Computed values

According to AM05, a Si₃CGe₂(112̄0) slab in P3m1, trigonal (3.6 Å thick layer) (remark: doubtful: it includes the strain energy of another functional's geometry) has a surface energy per unit area of 0.57 J/m2.